TM gives a WCo₂Ni(100) slab (I4/mmm, No. 139) (film thickness 9.0 Å) a calculated bandgap energy of 0.0 eV.
GGA-PBEsol gives a La₃ZnN(112̄0) slab (R3̄c, No. 167) (film thickness 14.1 Å) a calculated bandgap energy of 0.0 eV.